Simulation summary

- a free-standing (001) film of 6 cation layers cut from polar orthorhombic (Pca21) ZrO2, polar axis c, 1×2 cell, with 2 × (OH⁻ added on the positive face and H⁺ added on the negative face), doped with 2 Al for Zr and 1 O vacancy per 53 Å² cell, dopants in the outermost cation layer at the polarization's positive face: one-shot HSE06 on r2SCAN+rVV10 orbitals and geometries (remark: the same calculation in r2SCAN+rVV10 missed its lab check; includes a lasting rearrangement of the host; the doped film is only metastable with the dopants in the middle) segregation energy E_seg relative to the slab centre (negative = favourable) -0.684 eV per Al
- slab model of the monoclinic HfO2 (-111) surface (P21/c, free-standing, 6 cation layers), bare, doped with 1 Al for Hf and 1 interstitial H per 44 Å² cell, dopants in the second cation layer: LDA on r2SCAN+rVV10 geometries (remark: the same calculation in r2SCAN+rVV10 missed its lab check) segregation energy E_seg relative to the slab centre (negative = favourable) -0.234 eV per Al